{"formula": "Sn₃Sc₅", "sg": "No. 193", "case": "neutral Sc vacancy (VSc) (15-fold site), 32-atom supercell, Sn-rich conditions", "xc": "PET-MAD-S 1.6 (machine-learned potential)", "formation enthalpy [eV]": 1.4}